DFT results

According to PBEsol+D3(BJ), SrAl [#194] has a volume of 34.1 A^3/atom.

According to HSE06, BaWO3 [Pm-3m] has an electronic density of states near the Fermi level (within about 0.2 eV) of 0.287 states/eV per atom.

According to r2SCAN+D3(BJ), YSO [#64] has an effective mass of electrons of 0.54 m_0.

According to PBEsol, WTiSi3C5 [P3m1] has a volume of 11.3 A^3/atom.

At the r2SCAN level, Ta6O [#12] (biaxial ε∥ = +1.2%, (001) plane) shows an electronic density of states near the Fermi level (within about 0.2 eV) of 0.488 states/eV per atom, an E_strained − E_unstrained of 4.640 meV/atom and a mean in-plane stress σ∥ (positive = tensile) of 3.795 GPa.

According to HSE06, FrRb2TaO4 [#121] has a computed bandgap energy of 4.73 eV.

At the MS2 level, Pb2SnF8 [#12] shows an effective mass of electrons of 0.85 m_0.

According to r2SCAN, SiTe2 [#122] (remark: without LO-TO splitting) has a maximum zone-center phonon frequency (no LO-TO splitting) of 378 1/cm.

At the r2SCAN level, Cu2ZnI3Cl [#8] shows a density ρ of 4.982 g/cm³, a ⟨dNN⟩ of 2.461 Å, an a-axis length of 8.502 Å, a unit-cell edge length b of 8.268 Å, a c-axis lattice parameter of 5.776 Å and a ∠(a, c) of the conventional cell of 92.19 deg.

At the PBEsol level, TaSn3S4Se4 [#156] shows an electronic density of states near the Fermi level (within about 0.4 eV) of 0.446 states/eV per atom.

According to r2SCAN, LiCuAl2SeTe3 [#1] has an effective mass of electrons of 0.23 m_0.

According to PET-OMat-S (machine-learned potential), In4PAsSb2 [#25] (P = 6 GPa) has a frequency of the lowest Γ-point optical mode (negative values denote imaginary frequencies) of 14.34 1/cm.

According to HSE06, FePt2Ni [#123] (remark: without LO-TO splitting) has a maximum zone-center phonon frequency (no LO-TO splitting) of 245 1/cm.

At the r2SCAN level, ZrAl2Si [#63] shows an electronic density of states near the Fermi level (within about 0.2 eV) of 0.266 states/eV per atom.

According to r2SCAN, SrRh2B2N [#139] (P = 2.5 GPa) has a volume of 12.4 A^3/atom.

At the BEEF-vdW level, Mg2CdHgSe4 [#82] shows a formation enthalpy of -0.81 eV per atom.